DFT results

* cubic Ni (space group Fm-3m), Br at an interstitial site (Br(i)), ferromagnetic, most stable site, Br next to 6 Ni, host Ni displaced off the lattice sites: RPBE lowest of the three local vibrational mode energies of Br (host atoms fixed) 26 meV, ħω_2 of Br in the frozen host (ω_1 ≤ ω_2 ≤ ω_3) 26 meV, vibrational quantum hν of Br in a rigid host (stiffest of three modes) 32 meV